When a (011) slab of triclinic C6H4AgN5 (P-1) (terminated by H over CH, CH, C and CN, from the bulk band edges) is calculated with DFT-HSE06, the EA is 2.12 eV. When a (11-20) slab of rhombohedral Cs3B12H12Br (R-3m) (terminated by half a plane of Cs over 2 H, from the bulk band edges) is calculated with DFT-r2SCAN, the EA is 0.10 eV. We ran DFT-HSE06 on a (110) slab of orthorhombic ZnSiAsP (I212121) (terminated by ZnSiAs2 over ZnSiP2, from the bulk band edges) and found that its EA is 3.82 eV. When a (110) slab of cubic Al3GaSb4 (P-43m) (terminated by Al2Sb2 over GaAlSb2, from the bulk band edges) is calculated with r2SCAN+rVV10, the EA is 4.20 eV. We ran DFT-HSE06 on a (001) slab of monoclinic Bi3AsTe3 (P21/m) (terminated by Te over BiTe, from the bulk band edges) and found that its EA is 4.53 eV. When a (112) slab of tetragonal PdSrF4 (I4/mcm) (terminated by F over 2 F, from the bulk band edges) is calculated with DFT-HSE06, the EA is 3.55 eV. We ran DFT-r2SCAN on a (11-20) slab of 10H-SiC (P3m1) (terminated by SiC over SiC, from the bulk band edges) and found that its EA is 3.73 eV. As measured, SiC (4H, P63mc) has an electron affinity of 3.2 eV. When a (010) slab of orthorhombic VKO3 (Pbcm) (terminated by O over K, from the bulk band edges) is calculated with DFT-r2SCAN, the EA is 3.63 eV. When a (010) slab of alpha-V2Zn3O8 (terminated by half a plane of ZnO2 over VO2, from the bulk band edges) is calculated with DFT-HSE06, the EA is 4.24 eV. When a (112) slab of tetragonal V2Co2BaO8 (I41/acd) (terminated by half a plane of O over O, half a plane of Ba2O2, V, Co, half a plane of O and O, from the bulk band edges) is calculated with r2SCAN+U, the EA is 3.79 eV. We ran DFT-r2SCAN on a (11-20) slab of rhombohedral RhCaSr3O6 (R-3c) (terminated by 2 Sr over 2 O, from the bulk band edges) and found that its EA is 2.74 eV. When a (110) slab of tetragonal ZnAg2GeTe4 (I-4) (terminated by AgGeTe2 over Te, from the bulk band edges) is calculated with r2SCAN+rVV10, the EA is 4.45 eV. When a (100) slab of ruarsite (RuAsS) (terminated by S over Ru, from the bulk band edges) is calculated with DFT-r2SCAN, the EA is 5.05 eV. When a (0001) slab of hexagonal BaO (P63/mmc) (terminated by BaO over BaO, from the bulk band edges) is calculated with DFT-HSE06, the EA is 0.14 eV. As measured, BaO (Fm-3m) has an electron affinity of 1 eV. When a (11-1) slab of monoclinic Ga2Cu2Te3S (C2) (terminated by CuGaTeS over Cu, from the bulk band edges) is calculated with DFT-HSE06, the EA is 3.80 eV. When a (10-11) slab of rhombohedral Y2Cs3Br9 (R-3c) (terminated by Br (out of CsBr2) over Br, CsBr (out of CsBr2) and Y, from the bulk band edges) is calculated with DFT-HSE06, the EA is 2.61 eV. When a (112) slab of tetragonal BeZnSe2 (P-4m2) (terminated by Se over ZnBe, from the bulk band edges) is calculated with DFT-HSE06, the EA is 2.73 eV. When the (0001) surface of Mn2TiS6 (P-3m1) (ending in S over Mn, S and S, from the bulk band edges) is calculated with r2SCAN+rVV10, the EA is 5.80 eV. We ran DFT-HSE06 on the (101) surface of Be2SnSiAs4 (I-4) (ending in Be over As and Sn, from the bulk band edges) and found that its EA is 4.02 eV. We ran DFT-HSE06 on a (40-1) slab of monoclinic Zr2SeS3 (C2/m) (terminated by Se over S, Zr and S, from the bulk band edges) and found that its EA is 5.16 eV. We ran DFT-r2SCAN on a (001) slab of perovskite TmLaO3 (terminated by 2 O over O, from the bulk band edges) (remark: 4f levels left out) and found that its EA is 0.64 eV. When a (111) slab of alpha-V2Zn2O7 (terminated by O over O, O and ZnV2O, from the bulk band edges) is calculated with DFT-r2SCAN, the EA is 5.57 eV. We ran DFT-HSE06 on the (100) surface of LaAgTiO4 (P4/nmm) (ending in LaAgTiO4 over LaAgTiO4, from the bulk band edges) and found that its EA is 3.14 eV. When the (101) surface of CuAlTeO6 (P42nm) (ending in O over Cu, O, O and Te, from the bulk band edges) is calculated with DFT-r2SCAN, the EA is 6.59 eV. We ran DFT-HSE06 on a (100) slab of monoclinic Fe2Rb8O7 (P21/c) (terminated by O over Rb, from the bulk band edges) and found that its EA is 0.22 eV. We ran DFT-HSE06 on a (101) slab of tetragonal CuBaSeF (P4/nmm) (terminated by Se over CuF, from the bulk band edges) and found that its EA is 1.90 eV. We ran DFT-r2SCAN on a (010) slab of β-AlAgO2 (terminated by O over AgAl, from the bulk band edges) and found that its EA is 5.28 eV. When a (10-11) slab of rhombohedral LuKS2 (R-3m) (terminated by half a plane of K over S, from the bulk band edges) is calculated with DFT-HSE06, the EA is 1.63 eV. We ran r2SCAN+rVV10 on the (0001) surface of InGeS3 (P-31m) (ending in 3 S over Ge, from the bulk band edges) and found that its EA is 4.91 eV. We ran DFT-HSE06 on a (001) slab of monoclinic Ga4InAgTe8 (C2) (terminated by Te over Ga, Te and Te, from the bulk band edges) and found that its EA is 4.30 eV. We ran DFT-r2SCAN on the (100) surface of Ga3AlP4 (P-43m) (ending in half a plane of Ga over 2 P, from the bulk band edges) and found that its EA is 3.35 eV. When the (001) surface of VS3 (P21/m) (ending in 2 S over V, from the bulk band edges) is calculated with r2SCAN+rVV10, the EA is 4.69 eV.